First-principles data

molybdenite (molybdenum(IV) sulfide) (space group P6₃/mmc, no. 194), substitutional I on the S site by HSE (remark: a charge may not be stable; this method missed its lab check) => (0/-) level relative to the valence band maximum 1.39 eV, (0/-) level's depth below the conduction band minimum 0.05 eV